Simulation summary

Formula & Space group & System & Method & Remark & Volume [Å³/atom] \\
\hline
NaAlSe2 & C2/c & +1.6% biaxial strain in the (001) plane & LDA & doubtful: it relaxed to a cell whose proportions differ from the given one's by over 8% & 23.6 \\